Relaxed structures from a DFT study of Cu substituting for Ni at the coincidence interface of NiAl(110) with Ru(0001)

They can include metastable forms and reference structures, such as a clean host or a free molecule. Learned potentials proposed many of the starting structures, and made any amorphous part.

A slab (Al56CuNi55Ru60), relaxed in r2SCAN with the first 31 atoms held:
172
Lattice="0 8.0993 0 -11.4542 -4.0497 0 0 0 33.82" pbc="T T F"
Ru -9.828 -2.691 12.832
Ru -7.493 -1.33 12.831
Ru -9.79 0.003 12.825
Ru -7.493 1.337 12.831
Ru -2.93 1.274 12.824
Ru -9.828 2.698 12.832
Ru -0.677 2.729 12.812
Ru -5.188 2.769 12.822
Ru -7.566 4.053 12.847
Ru -5.188 5.337 12.822
Ru -0.677 5.376 12.812
Ru -2.93 6.832 12.824
Ru -5.289 0.003 12.898
Ru -0.582 0.003 12.871
Ru -2.924 4.053 12.949
Al -11.429 -2.158 15.034
Al -8.602 -2.04 15.035
Al -5.777 -1.868 15.041
Al -5.777 1.874 15.041
Al -8.602 2.047 15.035
Al -11.429 2.165 15.034
Al -2.874 2.255 15.046
Al -2.874 5.851 15.046
Ni -7.287 0.003 15.085
Ni -4.118 0.003 15.106
Ni -1.669 0.003 15.1
Ni -9.928 4.053 15.083
Ni -4.55 4.053 15.07
Ni -1.196 4.053 15.053
Ni -7.091 4.053 15.24
Ni -10.062 0.003 15.262
Cu -2.944 4.056 4.561
Ru -8.251 -2.7 6.508
Ru -5.961 -1.351 6.518
Ru -10.544 -1.343 6.513
Ru -8.249 0.006 6.509
Ru -3.678 0.006 6.521
Ru -10.543 1.35 6.513
Ru -5.962 1.357 6.518
Ru -1.38 1.354 6.509
Ru -8.251 2.705 6.507
Ru -3.687 2.67 6.505
Ru -10.533 4.055 6.5
Ru -5.963 4.056 6.513
Ru -1.353 4.054 6.498
Ru -3.689 5.437 6.505
Ru -1.381 6.751 6.507
Ru -9.793 -2.694 8.583
Ru -7.508 -1.346 8.592
Ru -9.791 0.003 8.575
Ru -5.221 0.003 8.582
Ru -0.631 0.003 8.575
Ru -2.919 1.348 8.593
Ru -7.508 1.353 8.593
Ru -9.793 2.701 8.582
Ru -5.218 2.704 8.598
Ru -0.627 2.695 8.584
Ru -7.503 4.053 8.566
Ru -2.927 4.053 8.579
Ru -5.219 5.403 8.601
Ru -0.627 5.412 8.583
Ru -2.92 6.758 8.592
Ru -8.267 -2.702 10.733
Ru -10.559 -1.337 10.739
Ru -5.968 -1.348 10.73
Ru -8.264 0.003 10.734
Ru -3.709 0.003 10.699
Ru -10.56 1.343 10.739
Ru -1.388 1.345 10.747
Ru -5.967 1.355 10.728
Ru -8.268 2.708 10.735
Ru -3.673 2.701 10.736
Ru -10.548 4.052 10.699
Ru -5.995 4.053 10.741
Ru -1.4 4.053 10.673
Ru -3.672 5.404 10.735
Ru -1.388 6.76 10.747
Ni -10.042 -2.046 17.095
Ni -7.158 -2.003 17.095
Al -8.598 0.002 17.137
Al -5.714 0.002 17.077
Al -0.041 0.002 17.059
Ni -7.158 2.007 17.095
Ni -4.301 2.037 17.063
Ni -1.451 2.037 17.063
Ni -10.041 2.051 17.095
Al -8.59 4.052 17.118
Al -2.874 4.052 17.073
Ni -4.3 6.066 17.063
Ni -1.451 6.067 17.063
Al -2.882 0.002 17.162
Al -5.722 4.051 17.169
Al -0.026 4.052 17.157
Al -8.599 -2.023 19.127
Al -5.727 -2.019 19.129
Ni -10.036 0.002 19.139
Ni -7.15 0.002 19.121
Ni -4.311 0.002 19.148
Ni -1.445 0.002 19.134
Al -8.599 2.027 19.128
Al -5.727 2.023 19.129
Al -2.877 2.027 19.123
Al -0.021 2.023 19.122
Ni -10.046 4.052 19.102
Ni -7.165 4.052 19.14
Ni -4.289 4.051 19.133
Ni -1.462 4.052 19.13
Al -2.877 6.077 19.123
Al -0.021 6.081 19.122
Ni -10.035 -2.02 21.146
Ni -10.036 2.023 21.147
Al -8.606 4.051 21.142
Al -0.018 4.051 21.148
Ni -7.164 -2.024 21.152
Al -8.591 0.002 21.155
Al -5.731 0.002 21.174
Al -2.882 0.001 21.172
Al -0.015 0.002 21.154
Ni -7.164 2.027 21.154
Ni -4.304 2.031 21.166
Ni -1.448 2.022 21.154
Al -5.735 4.051 21.153
Al -2.872 4.051 21.158
Ni -4.304 6.071 21.168
Ni -1.448 6.08 21.154
Al -8.601 -2.02 23.16
Al -5.738 -2.023 23.181
Ni -10.042 0.001 23.179
Ni -7.15 0.001 23.211
Ni -1.461 0.001 23.209
Al -8.601 2.022 23.161
Al -5.738 2.025 23.181
Al -2.874 2.024 23.183
Al -0.012 2.022 23.162
Ni -10.025 4.051 23.175
Ni -7.171 4.051 23.178
Ni -4.305 4.051 23.187
Ni -1.443 4.051 23.181
Al -2.874 6.078 23.183
Al -0.011 6.079 23.162
Ni -4.307 0.001 23.255
Ni -10.033 -2.023 25.175
Ni -7.18 -2.007 25.172
Al -8.621 0.001 25.181
Ni -10.033 2.025 25.177
Ni -7.18 2.009 25.172
Ni -4.307 2.047 25.186
Ni -1.432 2.007 25.174
Al -11.445 4.051 25.181
Al -8.596 4.051 25.189
Al -5.752 4.051 25.206
Al -2.861 4.05 25.209
Al -0.017 4.05 25.191
Ni -4.307 6.054 25.187
Ni -1.432 6.094 25.173
Al -5.702 0.001 25.316
Al -2.91 0.001 25.314
Ni -10.045 0 27.11
Ni -7.271 0.001 27.105
Ni -1.342 0 27.104
Ni -10.021 4.051 27.108
Ni -7.219 4.051 27.114
Ni -4.308 4.05 27.136
Ni -1.392 4.05 27.116
Al -5.781 -2.037 27.25
Al -5.78 2.039 27.249
Al -2.832 2.039 27.25
Al -2.832 6.061 27.248
Al -11.449 -2.024 27.319
Al -8.617 -2.024 27.319
Al -11.449 2.025 27.318
Al -8.618 2.026 27.318
